At the BEEF-vdW on rev-vdW-DF2 geometries level, an ordered monolayer of the phosphonic acid C6H6F9O3P (R-PO(OH)2 → RPO3H* + H*, R = 1H,1H,2H,2H-perfluorohexyl, H* on a surface anion) on bare AlN(10-10) (remark: this kind of calculation missed its lab check; at one density or more, protons moved, so the layer isn't quite the equation's product) shows an energetically most favorable coverage on a per-molecule basis (out of 2.16, 2.59 and 3.24) of 3.24 molecules/nm².
At the harmonic transition-state theory on r²SCAN+rVV10//rev-vdW-DF2 level, the reaction IrCp(CO)2* → Ir(cyclo[CCHCHCHCH])(CO)2* + H* on Ir(111) precovered with 1.2 (Cp) per nm² (A = 1.61 nm²) (remark: the same calculation in rev-vdW-DF2 missed its lab check on clean surfaces' barriers; an adsorbate's ring lies on the surface, and has nearly left its metal; may be too fast, as any rise to the separated fragments isn't counted) shows a lg(k_fwd/s⁻¹) at 200 °C of 7.4, a lg(k_fwd/s⁻¹) at 300 °C of 8.5 and a lg(k_fwd/s⁻¹) at 400 °C of 9.2.
According to HSE06 ΔSCF on r²SCAN geometries, an O atom (neighbours In at 2.11 Å (which has 5 O), In at 2.23 Å (5 O), In at 2.25 Å (6 O), In at 2.30 Å (6 O); 3.38 Å from the defect) at an O vacancy holding one H (charge +1; as H on metal; the missing O was bonded to 4 In; nearest metals In at 2.2 Å, In at 2.3 Å, In at 2.3 Å, In at 2.4 Å and In at 3.6 Å) in a-In-Ga-O (cation ratio In:Ga = 3:1) (remark: not checked against measurements; a learned potential made the glass; without the cell's charged background, about 0.2 eV higher per unit of positive charge) has an O 1s binding energy relative to the average for oxygen in the defect-free film of 0.19 eV.
According to r²SCAN molecular dynamics, the P primary knock-on atom (PKA) in InP (F-43m) (primary knock-on atom with 4 bonds to In, initial kinetic energy 10.9 eV, directed along [0.75 0.4 1], 54° from head-on with a bonded neighbor, aimed 1.4 Å wide of the P atom 3.9 Å ahead, one 144-atom simulation at 0 K) (remark: may be off, as a trajectory didn't conserve energy well) has a ΔE_pot at 39.92 fs (relative to the pristine crystal) of 6.93 eV, a ΔE_pot at 59.66 fs (relative to the pristine crystal) of 8.47 eV, a ΔE_pot at 86.82 fs (relative to the pristine crystal) of 8.32 eV, a ΔE_pot at 133.29 fs (relative to the pristine crystal) of 8.04 eV, a ΔE_pot at 195.83 fs (relative to the pristine crystal) of 8.18 eV and a ΔE_pot at 289.74 fs (relative to the pristine crystal) of 8.69 eV.
At the ωB97M-V//ωB97X-D3(BJ) level, the gas-phase protolysis MoO2(acac)2 + CH3CH(CH3)OH → MoO2(CH3CH(CH3)O)(acac) + Hacac (Hacac: acetylacetone (enol), acac: acetylacetonate) shows an Eckart-barrier tunneling enhancement factor at the highest saddle point at 100 °C of 1, an Eckart-barrier tunneling enhancement factor at the highest saddle point at 200 °C of 1, an Eckart-barrier tunneling enhancement factor at the highest saddle point at 300 °C of 1 and an Eckart-barrier tunneling enhancement factor at the highest saddle point at 400 °C of 1.
According to rev-vdW-DF2, an ordered monolayer of the carboxylic acid C19H38O2 (R-COOH → RCOO* + ½ H2, R = octadecyl) on bare NiAl(110) surface (remark: this kind of calculation missed its lab check) has an optimal packing density in terms of energy per molecule, comparing 3.46 and 4.33 of 4.33 molecules/nm².
According to B2GP-PLYP-D3(BJ)//ωB97X-D3(BJ), the gas-phase dissociative ionization e⁻ + BMe3(SMe2) → BMe3 + Me2S⁺ + 2 e⁻ (remark: not checked against measurements) has a thermochemical threshold Eth(0 K) of 8.81 eV.
At the PBE0-D3(BJ)/SMD//B3LYP-D4 level, the aqueous cleavage of the Si-Si bond of SiH3-SiH3 (a cluster model of silicon) by F⁻ (2 further explicit waters, etchant at 1 mol/L, associative path) (remark: this method missed its lab check; no saddle was found, so a constrained structure stands in for it; in ωB97M-V/SMD it lies below a neighboring minimum, so is no barrier from that side) shows a G_rel of the second TS (Si–Si bond rupture, 25 °C, zero at the isolated reactants) of 74.8 kJ mol⁻¹.